Calculated properties

compound; theory; nearest-neighbor Pt distance at the saddle point of the minimum-barrier hop [Å]; height h at the TS of the most favorable hop, above the top atom of the clean surface [Å]; Bader charge at the saddle point of the lowest-barrier hop [e]; absolute Hirshfeld spin moment of the adatom at the saddle point of the easiest hop [μ_B]
one adsorbed Os atom on an Pt(111) substrate; r2SCAN+rVV10; 2.40; 1.71; 0.41; 2.80